Simulation summary

* Ga3BN2P2 (P3m1, #156): RPA@r2SCAN ΔEf -0.33 eV per atom
* cesium thallium tantalum chloride (CsTlTaCl6) (P3m1, #156), -3% biaxial strain in the (0001) plane: DFT (r2SCAN) cell volume per atom 27.9 Å³ per atom
* r-BN (R3m), +1.5% shear strain between [1-100] and [11-20]: GFN1-xTB (tight binding) (remark: doubtful) me* 1.10 mₑ
* Hg3SnSeTe3 (R3m, #160): MACE-MPA-0 (machine-learned potential) cell volume per atom 28.9 Å³ per atom